Q: What does GGA-PBE give for W2AlB4 (space group Immm)?
A: The formation energy is -0.2 eV per atom.

Q: What does r2SCAN+rVV10 give for K2ZrTe3 (space group Cmc2_1)?
A: The formation energy is -1.2 eV per atom.

Q: What does Boltzmann equation in PET-MAD, on a structure that the potential relaxed and DFT didn't give for Rb2Li2HfSe4 (space group C222) (temperature: 300)?
A: The share of the lattice thermal conductivity that is tunnelling between modes at 300 K by the Boltzmann equation in a learned potential is 19 %, the share of the heat-carrying phonons' scattering that is by four-phonon collisions at 300 K by the Boltzmann equation in a learned potential is 20 % and the free path beyond which half of the heat is carried at 300 K by the Boltzmann equation in a learned potential is 7.9 nm.

Q: What does r²SCAN give for SrAu3Ge (space group P4/nmm)?
A: The density is 11.27 g/cm³, the energy above competing phases is -20 meV/atom, the cohesive energy is 3.74 eV/atom and the states at Fermi level is 0.43 per eV per atom.